DFT results

Task: estimate the HSE06@PBE result for MgHgBeS₃ (magnesium mercury beryllium sulfide) (space group P3m1).
Answer: theoretical smallest direct gap 2.258 eV

Task: estimate the HISS result for an isolated sheet of Sb₃AsSe₆ (space group P2₁/m) (1-layer-thick film).
Answer: theoretical smallest direct gap 1.413 eV and harmonic mean of the directional hole effective masses 1.441 m0

Task: estimate the r2SCAN meta-GGA result for the (010) In₂AlNP₂ surface (space group Imm2) (thickness t = 5.9 Å) (remark: doubtful: the gap is so narrow that the bands may be crossed or inverted).
Answer: theoretical smallest direct gap 0.049 eV

Task: estimate the HISS result for the (11-20) surface of RbLi2YCl6 (space group R-3) (9.7 Å film).
Answer: theoretical smallest direct gap 6.604 eV

Task: estimate the r2SCAN meta-GGA result for the (110) ordered Hf₀.₅Zr₀.₅O₂ surface (space group I4₁/amd) (thickness t = 7.1 Å).
Answer: theoretical smallest direct gap 3.757 eV

Task: estimate the HSEsol result for an isolated sheet of InGaS₂Se (space group Cmc2₁) (layer count 3) (remark: doubtful: the cell may not be fully relaxed).
Answer: theoretical smallest direct gap 2.634 eV

Task: estimate the HISS result for the (110) CuAsTe₃ surface (space group Cmc2₁) (thickness t = 12.4 Å).
Answer: theoretical smallest direct gap 0.958 eV

Q: What does r2SCAN meta-GGA give for RbLiZnO₂ (rubidium lithium zinc oxide) (space group C2/m)?
A: The theoretical smallest direct gap is 2.822 eV.